Crystal	Space group	Functional	Shear modulus G [GPa]	Young modulus [GPa]
AgSbTeO$_6$	#163	r2SCAN meta-GGA	28	77
Ta2W2C3	I4/mmm	r2SCAN meta-GGA	206	511
Ag$_2$O(SO$_4$)$_2$	#109	r2SCAN meta-GGA	7	18
Heusler Ru$_2$MnGe	-	r2SCAN meta-GGA	127	324
HfZr2TiSi6Se2	Pmma	r2SCAN meta-GGA	73	174
Mg$_3$Hg$_2$Be$_5$F$_{20}$	#70	r2SCAN meta-GGA	36	96
Ba$_3$NTe	#63	r2SCAN meta-GGA	11	28
Rb$_4$CdW$_2$O$_6$F$_6$	#166	r2SCAN+rVV10	13	34
Ba$_7$Ta$_6$O$_{21}$	#166	r2SCAN meta-GGA	75	190
ZnInO(PO$_4$)	#15	r2SCAN+rVV10	59	156
Fe$_8$Co$_2$Ge	#12	r2SCAN meta-GGA	76	198
V$_3$Mn$_5$Si$_{16}$	#69	r2SCAN meta-GGA	165	388
MgBeSi$_2$As$_4$	#82	r2SCAN meta-GGA	44	109
HgInP$_2$	#115	r2SCAN+rVV10	16	45
ZrSn$_3$O$_8$	#113	r2SCAN meta-GGA	97	252
ZrTa$_2$	#164	r2SCAN meta-GGA	33	92